Simulation summary

When Cs₄NiP₂S₈ [P1̄] is calculated with r2SCAN+rVV10 shifted to the HSE06 gap, the refractive index at 589 nm (at 38° from a) is 1.95, the refractive index at 589 nm (at 42° from b) is 1.96 and the refractive index at 589 nm (at 36° from c) is 2.13. We ran DFT-r2SCAN on intermetallic MgNiPtIn [F4̄3m] and found that its energy of formation is -0.47 eV per atom. We ran DFT-r2SCAN on intermetallic La₂IrCu [P4/mmm] and found that its unscreened plasma energy of free electrons is 4.80 eV, its least unscreened plasma energy over polarisations is 4.14 eV, its lowest plasmon is 10.89 eV, its sunlight absorbed by an opaque piece is 43 %, its daylight through a 10 nm film is 21 % and its width of hyperbolic range is 0.00 eV. We ran DFT-r2SCAN on intermetallic ZrPdPt₂ [P4/mmm] and found that its mean Bader charge (Zr) is 1.92 e, its mean Bader charge (Pd) is -0.35 e and its mean Bader charge (Pt) is -0.79 e.